Simulation summary

When cesium manganese indium chloride (CsMnInCl<sub>6</sub>) (P312, no. 149) is calculated with optB88-vdW, the theoretical E<sub>gap</sub> is 1.93 eV.
We ran DFT (r2SCAN) on GeSi<sub>7</sub>C<sub>7</sub>Sn (Cm, no. 8) and found that its density of electronic states g(E) within roughly 0.4 eV on either side of the Fermi level is 0.073 states/eV per atom.
When the (11-20) facet of InSiO<sub>3</sub> (P-31m, no. 162) (7.1 Å film) is calculated with HISS, the theoretical minimum direct band gap is 4.421 eV.
We ran DFT (PBEsol) on ZrTa4C5 (I4/mmm) and found that its ΔH<sub>f</sub> is -0.73 eV per atom.
We ran PBEsol+DMFT on tantalum tungsten molybdenum nitride (TaW<sub>3</sub>Mo<sub>2</sub>N<sub>6</sub>) (P3m1, no. 156) and found that its largest paramagnetic-state d-shell local moment at long times is 0.150 μ_B and its largest instantaneous d-shell magnetic moment is 1.757 μ_B.
We ran PBEsol+D3 on the (10-10) facet of Zn<sub>6</sub>Se<sub>5</sub>Te (P31m, no. 157) (6.0 Å film) (remark: doubtful: it includes the strain energy of another functional's geometry) and found that its surface formation energy is 0.62 J/m2.
We ran DFT (PBEsol) on the (11-20) surface of HfAuAl (P63/mmc) (8.9 Å film) and found that its surface formation energy is 1.81 J/m2.
When the (11-20) facet of CoPdNi<sub>2</sub> intermetallic (R3m, no. 160) (5.1 Å film) is calculated with EAM (force field), the surface formation energy is 1.87 J/m2.
We ran TASK on NiN<sub>2</sub>S<sub>2</sub> (C2/m, no. 12) and found that its theoretical width of the largest electronic gap close to E<sub>F</sub> is 0.701 eV and its theoretical energy separation between the highest filled and lowest empty states is 0.701 eV.
When an atomically thin sheet of calcium cadmium iodide (CaCdI<sub>4</sub>) (C2/m, no. 12) (2 layers) is calculated with rVV10, the E<sub>vac</sub> − E<sub>VBM</sub> is 6.60 eV.
We ran DFT (r2SCAN) on ordered Ba<sub>2.5</sub>Ca<sub>0.5</sub>Mg<sub>2</sub> (P4/mmm, no. 123) and found that its V/N is 44.5 Å³/atom.
When the (11-20) facet of SrCu<sub>3</sub> intermetallic (R-3m, no. 166) (6.2 Å film) is calculated with DFT (r2SCAN), the surface formation energy is 1.03 J/m2.